First-principles data

Task: estimate the GGA-PBEsol result for Au_Ni in fcc nickel (remark: the same calculation in RPBE missed its lab check).
Answer: isotropic principal value of the elastic dipole (positive if it expands the crystal) 10.4 eV

Task: estimate the PBEsol + Kubo-Greenwood result for randomly located aluminum vacancy defects (V_Al) in Pd₂Al₃ (P-3m1) (6.0 per 100 lattice sites, or 10% of the Al sites, atoms at rest, averaged over directions) (remark: not checked against measurements).
Answer: residual resistivity 53.4 μΩ cm and residual resistivity per defect concentration 8.9 μΩ cm per % of sites

Task: estimate the r²SCAN+rVV10//rev-vdW-DF2 result for Ru₂Al₃ (I4/mmm).
Answer: formation energy -0.76 eV/atom

Q: What does GGA-PBEsol give for the (2 1 -1) facet of MoSi₂ (moly disilicide) (C11b structure, unreconstructed, vicinal to (110), second lowest-energy edge termination in PBEsol at midway chemical potentials, whose least coordinated atom is Si with 5 neighbours, with 1 more Si atom per period than the crystal and its terraces would have) (remark: not checked against measurements)?
A: The surface energy (chemical potentials midway between the pure elements' limits) is 2.75 J/m2.

Task: estimate the r²SCAN result for monoclinic (P21/c) ZrO2 with La on 6.25% of the cation sites and compensating vacancies on 1.56% of the O sites (clamped to the polar phase's (111) plane at +2% biaxial strain, in its own lowest orientation, one quasi-random Zr30La2O63 cell) (remark: not checked against measurements).
Answer: mean static permittivity (at fixed strain) 22.5, static permittivity normal to the film (at fixed strain, with its long axis at about 55° to the film's normal, its twofold axis at about 55° to the film's normal and the normal within its obtuse angle) 23.0, mean optical permittivity 4.96, lowest principal static permittivity (at fixed strain) 19.2, middle principal static permittivity (at fixed strain) 23.5 and highest principal static permittivity (at fixed strain) 24.9

Task: estimate the r²SCAN on r²SCAN+rVV10 geometries result for a Zr atom (in Cl3Zr; bonded to 3 Cl, and to O of the surface) of reacted ZrCl4 (split into Cl3Zr (on O) and Cl (on Si)) on amorphous SiO₂ surface with Si-CH₃ species at an areal density of 4.1 nm⁻² (coverage 0.69 per nm²) (remark: one small patch, and a learned potential made the glass; other products may be lower).
Answer: Bader charge of Zr (ground state) 2.42 e, Bader charge of Zr (with the core hole, counting its charge) 2.38 e and adsorbate's gain of Bader electrons with the core hole (which overstates the charge transfer) 0.31

Q: What does HSE06 ΔSCF on r²SCAN+rVV10 geometries give for an O atom (bonded to H and C; donating an H bond to O) of intact adsorbed tBuCOOH on monoclinic HfO₂(-111) hydroxylated to 2.3 bridged and 2.3 terminal OH groups/nm² (coverage 0.76 per nm²) (remark: its lab check passed, but had no case like this; at best metastable, as a reacted form is lower)?
A: The core-level O 1s binding energy (from the vacuum level of the adsorbate-free surface, calibrated to one measured line) is 538.04 eV and the core-level O 1s binding-energy shift (relative to the substrate's own line) is 2.84 eV.

Task: estimate the LAK result for O on N's site in a stack of amorphous HfO₂ between TaN(001) electrodes (in the electrode's outer plane at interface 1, at a site bonded to 1 Hf + 5 Ta, 8.0×10¹³ per cm²) (remark: one site in one model).
Answer: Bader charge of the O atom -1.45 e

Task: estimate the r²SCAN+rVV10 result for an antipolar Pbca Hf₀.₅Zr₀.₅O₂ (211) slab in vacuum (3 cation layers) (indexed on a 10.0 × 5.2 × 5.1 Å cell, Hf and Zr in alternate planes, bare) (remark: not checked against measurements; the k-mesh can miss a band edge).
Answer: ionisation energy (mean of both faces) 7.03 eV, electron affinity (mean of both faces) 2.99 eV and calculated band gap (counting any surface states) 4.04 eV

Task: estimate the HSE06-D3//r²SCAN+rVV10 result for EtSH adsorbed on Si(100)-(2×1), with one NH2 and one H on each dimer, and every NH2 on the same side of the row (coverage 0.85 per nm², intact) (remark: not checked against measurements).
Answer: adsorption energy (negative if bound) -0.46 eV

Task: estimate the one-shot HSE06 on r²SCAN+rVV10 orbitals and geometries result for an isolated slab with 3 metal-atom layers built from bulk P42/nmc ZrO₂ in the (100) orientation (indexed on a 3.6 × 3.6 × 5.2 Å cell, bare) (remark: not checked against measurements; the film left that phase as it relaxed, and what it became depends on the search; the k-mesh can miss a band edge).
Answer: ionisation energy (face with the higher vacuum level) 8.38 eV, ionisation energy (face with the lower vacuum level) 8.29 eV, electron affinity (face with the higher vacuum level) 2.80 eV, electron affinity (face with the lower vacuum level) 2.72 eV and calculated band gap (counting any surface states) 5.58 eV

Q: What does HSE give for Pt_Si in beta-trisilicon tetranitride (in its lowest form at each charge) (remark: the supercell may bias an open shell's anisotropy; not checked against measurements)?
A: The transition level above the valence band top at a hydrostatic volume change of -1.5% (+1/0) is 0.827 eV, the transition level above the valence band top at a hydrostatic volume change of +1.5% (+1/0) is 0.831 eV, the transition level above the valence band top at -2% biaxial strain in the (001) plane (+1/0) is 0.873 eV, the transition level above the valence band top at +2% biaxial strain in the (001) plane (+1/0) is 0.788 eV, the transition level above the valence band top at -1% strain under uniaxial stress along [100] in the most favourable orientation (+1/0) is 0.813 eV and the transition level above the valence band top at +1% strain under uniaxial stress along [100] in the most favourable orientation (+1/0) is 0.766 eV.

Task: estimate the RPBE on r²SCAN+rVV10 geometries result for one Sb atom on free-standing monolayer 1T-PtSe2 with one Pt vacancy (remark: the same calculation in r2SCAN+rVV10 missed its lab check; the highest hop lies on one face, not in the crossing).
Answer: energy relative to the free atom (at the transition state for passing through) -0.57 eV and energy relative to an adatom on the pristine sheet (at the transition state for passing through) -0.15 eV

Task: estimate the r²SCAN result for an In atom (bonded to 6 O; 3.52 Å from the defect) at interstitial H (charge -1; as H on metal; nearest metals Zn at 1.7 Å, Zn at 1.7 Å, Ga at 2.2 Å, In at 2.8 Å and In at 3.0 Å) in amorphous InGaZnO4 (remark: not checked against measurements; a learned potential made the glass; usually not the lowest form at this charge; without the cell's charged background, about 0.2 eV higher per unit of positive charge; with the core hole its sign may differ).
Answer: initial-state In 1s binding-energy shift (relative to its element's mean in the defect-free film) -0.34 eV and initial-state In 1s binding-energy shift (relative to the same atom without the defect) -0.23 eV

Task: estimate the r²SCAN result for a free-standing 1.26 nm thick (10-10) film of WC (P-6m2) (10 atomic layers, unlike faces with the top one C-terminated) (remark: not checked against measurements; magnetic here, unlike the bulk, perhaps spuriously).
Answer: excess energy over the bulk crystal (0 K) 0.404 eV/atom and excess energy per nominal surface area (0 K) 3.91 J/m²

Task: estimate the HISS result for regular Ga-O bond near the a-HfO₂/a-InGa₃Zn₂O₈ interface (1.6 Å into the amorphous InGa3Zn2O8 from interface 2, total charge 0, reaction: among the atoms of Ga-O + H2, a step that breaks Ga-O, In-O, In-O, Hf-O, Hf-H and H-H and forms In-H, O-Hf and O-H) (remark: one path at one site in one model; a more direct path may be much lower; the products have a lower arrangement; not checked against measurements).
Answer: reverse barrier 0.28 eV

Q: What does RPBE on r²SCAN geometries give for the recoil ejection of Cl from the surface of (0001) surface of ruthenium, initially bare, with 5.3 chlorine atoms added per square nanometer (kick along the outward normal to the Cl atom, which has 3 Cl-Ru bonds to the surface and is outermost, 0.76 nm² cell at 0 K) (remark: the same calculation in r2SCAN missed its lab check on differences between elements' cohesive energies)?
A: The frozen-atom removal energy (to take neutral Cl far away with every atom frozen) is 3.39 eV.

Q: What does PBEsol + Landauer transport give for the asymmetrical tilt grain boundary Σ3 (771)/(113), rotation axis [1-10], in fcc Cu (remark: the same calculation in r2SCAN missed its lab check)?
A: The specific resistance is 0.0950 fΩ m², the mean electron reflection probability (incident from the (771) grain) is 11.2 %, the mean electron reflection probability (incident from the (113) grain) is 8.56 % and the Landauer conductance per area is 1.040 ×10¹⁵ S/m².

Q: What does transition-state theory on optB88-vdW//r²SCAN+rVV10 give for the reaction Ru(EtCp)(dmpd) → Ru(EtCp)* + dmpd* (Ru(EtCp)(dmpd) = (2,4-dimethylpentadienyl)(ethylcyclopentadienyl)ruthenium) at a full inhibitor layer of butanethiol (bound by BuSH → C4H9S* + ½ H2; 5.6 per nm²), less one molecule per cell, on clean TiN(100) surface (1.78 nm² cell, gas at 10 Pa) (remark: not checked against measurements; from a constrained structure, not a true saddle; its electronic state is in doubt; the inhibitors move aside, over an unknown barrier; the reference layer relaxed to a lower form; with estimated vibrations)?
A: The log10 of the rate constant of the reaction from the adsorbed state in s⁻¹ (250 °C) is -68.6.

Task: estimate the HSE result for As on In's site in free-standing monolayer InSe (remark: such sites, shapes and spins missed their lab check).
Answer: net spin moment (charge -2) 0.0 μB, distance from the As atom to its nearest neighbour, Se (charge -2) 2.43 Å and Bader charge of the As atom (charge -2) -0.27 e

Q: What does r²SCAN+rVV10 give for O-deficient, Al-doped monoclinic Hf₀.₅Zr₀.₅O₂ (P21/c), 12.5% of cation sites holding Al and 3.12% of O sites empty for charge neutrality (stress-free, one quasi-random Hf14Zr14Al4O62 cell)?
A: The effective coordination number of Al is 5.3, the mean bond length of Al is 1.914 Å, the effective coordination number of Hf is 6.5, the mean bond length of Hf is 2.111 Å, the effective coordination number of Zr is 6.5 and the mean bond length of Zr is 2.129 Å.

Task: estimate the r²SCAN result for B2 IrAl (remark: not checked against measurements).
Answer: product ρλ of resistivity and mean free path (constant mean free path) 24.0 ×10⁻¹⁶ Ω m²

Q: What does r²SCAN give for oxygen-doped wurtzite AlN (6.25% of the anion sites) with 2.08% compensating cation vacancies ((0001) film at -3% biaxial strain, Al47N45O3 cell) (remark: not checked against measurements)?
A: The longitudinal sound speed along c at open circuit is 11.67 km/s.

Q: What does r²SCAN give for P-4m2 Si₃Ge with 3.8×10²⁰ Ga atoms/cm³ occupying 1.04% of the Si positions (ordered alloy, periodic array of neutral dopants, site beside 2 Si and 2 Ge, at the undoped r2SCAN lattice, site symmetry mm2) (remark: the same calculation in HSE06 missed its lab check; another form is close in energy, and other methods may prefer it)?
A: The change from spin-orbit coupling in the optical effective mass (undoped host with as many holes in rigid bands) is 8 %.